Calculated properties

1. PdGa2Cl6 (Fm-3m): r2SCAN+rVV10 volume 23.6 Å³ per atom